{"compound": "Ru2Rh intermetallic", "space_group": "C2/m", "system": "(001) surface, d_slab = 18.4 Å", "method": "optB88-vdW", "computed VBM–CBM gap [eV]": 0.00}